Crystal & Symmetry & Case & Method & Seebeck coefficient with 10¹⁹ holes per cm³ at 300 K by AMSET [μV/K] & Peak power factor with holes at 300 K by AMSET [μW/(cm K²)] & Peak power factor with holes at 300 K by AMSET along the best axis [μW/(cm K²)] & Ratio of the best axis's peak power factor with holes at 300 K by AMSET to the worst axis's at that doping & Peak figure of merit with holes at 300 K for an assumed lattice \\
\hline
MgIn2GeN4 & Pmn2_1, no. 31 & temperature: 300, bands: hse06, carriers: holes, doping: 19 & AMSET without the carriers' screening of phonons (r2SCAN's bands fitted to HSE06's, with spin-orbit coupling) & 380 & 9.4 & 11.0 & 1.5 & 0.23 \\
SbSiTe3 & R-3, no. 148 & temperature: 300, bands: hse06, carriers: holes, doping: 19 & AMSET without the carriers' screening of phonons (r2SCAN's bands fitted to HSE06's, with spin-orbit coupling) & 267 & 9.6 & 10.6 & 1.3 & 0.21 \\
In4Se3 & Pnnm, no. 58 & temperature: 300, bands: hse06, carriers: holes, doping: 19 & AMSET without the carriers' screening of phonons (r2SCAN's bands fitted to HSE06's, with spin-orbit coupling) & 170 & 4.1 & 8.2 & 5.3 & 0.12 \\